Calculated properties

| Formula | Space group | Functional | Result |
|---|---|---|---|
| NiMn(SeO4)2 | P-3m1 | r²SCAN+U | electron density of states mass 0.47 m_e; effective density of conduction states at 300 K 8.1e+18 per cm³; distance to the next conduction band of its spin 0.52 eV; hole mass 2.2 m_e; hole density of states mass 3.9 m_e; effective density of valence states at 300 K 2e+20 per cm³ |
| KGaH3BP2O10 | C2/c | r2SCAN meta-GGA | electron density of states mass 0.54 m_e; effective density of conduction states at 300 K 9.9e+18 per cm³; distance to the next conduction band 1.92 eV; hole mass 6.2 m_e; hole density of states mass 9.8 m_e; effective density of valence states at 300 K 7.7e+20 per cm³ |
| C22H38O6 | P1 | r²SCAN+rVV10 | electron density of states mass 4.2 m_e; effective density of conduction states at 300 K 2.2e+20 per cm³; distance to the next conduction band 0.74 eV; hole mass 7.4 m_e; hole density of states mass 4.9 m_e; effective density of valence states at 300 K 2.8e+20 per cm³ |
| Gd2GeWO8 | I-4 | r2SCAN meta-GGA | electron density of states mass 3.9 m_e; effective density of conduction states at 300 K 1.9e+20 per cm³; distance to the next conduction band of its spin 0.68 eV; distance to the conduction bottom of the other spin 0.03 eV; hole mass 5.0 m_e; hole density of states mass 12 m_e |
| MgNb2Co3Sb3 | Cc | r2SCAN meta-GGA | electron density of states mass 3.1 m_e; effective density of conduction states at 300 K 1.4e+20 per cm³; distance to the next conduction band 0.02 eV; hole mass 3.3 m_e; hole density of states mass 6.4 m_e; effective density of valence states at 300 K 4e+20 per cm³ |
| MnV2O5 | Cmcm | r²SCAN+U | electron density of states mass 5.9 m_e; effective density of conduction states at 300 K 3.6e+20 per cm³; distance to the next conduction band of its spin 0.13 eV; hole mass 5.7 m_e; hole density of states mass 5.7 m_e; effective density of valence states at 300 K 3.4e+20 per cm³ |
| BaCeW2N6 | Amm2 | r2SCAN meta-GGA | electron density of states mass 0.56 m_e; effective density of conduction states at 300 K 1.1e+19 per cm³; distance to the next conduction band 0.62 eV; hole mass 1.6 m_e; hole density of states mass 1.6 m_e; effective density of valence states at 300 K 5.3e+19 per cm³ |
| Ag2VF7 | C2/c | r2SCAN meta-GGA | electron density of states mass 28 m_e; effective density of conduction states at 300 K 3.7e+21 per cm³; distance to the next conduction band 0.00 eV; hole mass 4.1 m_e; hole density of states mass 5.0 m_e; effective density of valence states at 300 K 2.8e+20 per cm³ |
| MgZnTeSe | R3m | r²SCAN+rVV10 | electron density of states mass 0.16 m_e; effective density of conduction states at 300 K 1.6e+18 per cm³; distance to the next conduction band 0.68 eV; hole mass 0.58 m_e; hole density of states mass 1.6 m_e; effective density of valence states at 300 K 4.9e+19 per cm³ |
| Na2HgIn2Br6 | C2/m | r²SCAN+rVV10 | electron density of states mass 0.57 m_e; effective density of conduction states at 300 K 1.1e+19 per cm³; distance to the next conduction band 1.03 eV; hole mass 2.4 m_e; hole density of states mass 4.6 m_e; effective density of valence states at 300 K 2.4e+20 per cm³ |
| La2AuInTe5 | Cmc2_1 | r²SCAN+rVV10 | electron density of states mass 0.28 m_e; effective density of conduction states at 300 K 3.7e+18 per cm³; distance to the next conduction band 0.48 eV; hole mass 0.82 m_e; hole density of states mass 1.7 m_e; effective density of valence states at 300 K 5.7e+19 per cm³ |
| Rb3KTc2O8 | P-3m1 | r2SCAN meta-GGA | electron density of states mass 2.4 m_e; effective density of conduction states at 300 K 9.4e+19 per cm³; distance to the next conduction band of its spin 0.01 eV; distance to the conduction bottom of the other spin 0.41 eV; hole mass 6.5 m_e; hole density of states mass 4.9 m_e |